First-principles data

| crystal | symmetry | theory | real relative permittivity (n² − k²) at 633 nm | ε_2 at 633 nm |
|---|---|---|---|---|
| Rh3Pt4 | #71 | DFT-r2SCAN | -28 | 26 |
| WPt2Cu | P4/mmm | DFT-r2SCAN | -2.9 | 24 |
| MgSc3Zr2N6 | #12 | DFT-r2SCAN | 4.3 | 0.42 |
| Ni5SiB | #123 | DFT-r2SCAN | -4.7 | 25 |
| Hf3NbRu4 | Pmmm | DFT-r2SCAN | 11 | 25 |
| MnRhAs2 | #164 | DFT-r2SCAN | 0.07 | 17 |
| Ca2Ir4Ge3As | #115 | DFT-r2SCAN | -5.9 | 18 |
| Y3S4 | #65 | DFT-r2SCAN | 3.0 | 0.69 |
| LaMgNiCd | #36 | DFT-r2SCAN | 1.5 | 27 |
| Y4ZnSe3 | #139 | DFT-r2SCAN | 0.09 | 9.4 |
| Rh5Zn2Al | #139 | DFT-r2SCAN | -15 | 31 |
| platinum | #139 | DFT-r2SCAN | -27 | 16 |
| Sc3Zr3TaN8 | #166 | DFT-r2SCAN | 2.4 | 0.90 |
| TiTaNi4 | P4/mmm | DFT-r2SCAN | 20 | 16 |
| Pd2PtB | #59 | DFT-r2SCAN | -8.2 | 19 |
| V4Ru5Ga | #123 | DFT-r2SCAN | 15 | 37 |
| Y2PdAg | #123 | DFT-r2SCAN | -3.2 | 7.8 |
| La2TaIr3Si4 | #115 | DFT-r2SCAN | 1.1 | 17 |
| Zn3In3Ga8 | #71 | DFT-r2SCAN | -47 | 31 |
| NiPdSe | #62 | DFT-r2SCAN | -5.1 | 15 |
| Ta5Mn | P4/mmm | DFT-r2SCAN | -1.6 | 23 |
| Li2MgSbS4 | #74 | DFT-r2SCAN | 7.0 | 1.5 |
| Zr4Pd2N | #227 | DFT-r2SCAN | -1.2 | 16 |
| Sr2Ag3Zn4In | #115 | DFT-r2SCAN | -19 | 13 |